At the r2SCAN level, Na2PtI2Br4 in P-1, no. 2 (remark: doubtful: it includes the strain energy of another functional's geometry) shows a mixing energy relative to Na2PtI6 and Na2PtBr6 in the R-3 structure of 4.528 meV atom⁻¹.